First-principles data

1. low-density a-InGaZnO4 model with ρ = 5.24 g·cm⁻³, O atom (bonded to 2 Ga and 1 Zn; 3.57 Å from the defect) at an O vacancy (charge 0; the missing O was bonded to 1 In and 2 Zn; nearest metals In at 1.7 Å, Zn at 1.7 Å, Zn at 2.9 Å, Ga at 3.1 Å and Ga at 3.3 Å): r²SCAN (remark: not checked against measurements; a learned potential made the glass; with the core hole its sign may differ) O 1s BE shift (initial state only) vs. mean O BE of the defect-free film 0.44 eV, initial-state contribution to the O 1s binding energy shift, referenced to the same atom with no defect present 0.48 eV
2. a-In–Ga–Zn–O with cation ratio In:Ga:Zn = 10:1:1, O atom (bonded to 3 In; 2.43 Å from the defect) at interstitial H (charge +1; as a hydroxyl; nearest metals In at 2.6 Å, In at 2.7 Å, In at 2.7 Å, Ga at 2.9 Å and In at 3.0 Å): r²SCAN (remark: not checked against measurements; a learned potential made the glass; without the cell's charged background, about 0.2 eV higher per unit of positive charge; with the core hole its sign may differ) O 1s BE shift (initial state only) vs. mean O BE of the defect-free film -0.26 eV, initial-state contribution to the O 1s binding energy shift, referenced to the same atom with no defect present 0.18 eV